DFT results

crystal	space group	system	method	result
o-hafnia	#29	-0.75% uniaxial strain along [001]	HSE06	maximum first-shell O–neighbour separation r_max 2.246 Å; average Poisson strain 0.164 %
MoTlOCl₄	#5	+3% uniaxial strain along [001]	r2SCAN+rVV10	maximum first-shell O–neighbour separation r_max 1.697 Å; average Poisson strain -0.996 %
SrMgO₄	#5	+0.5% biaxial strain in the (100) plane	HSE06	maximum first-shell O–neighbour separation r_max 1.476 Å; lattice strain perpendicular to the (100) planes -0.360 %
orthorhombic potassium aluminate	-	-	r2SCAN	maximum first-shell O–neighbour separation r_max 1.763 Å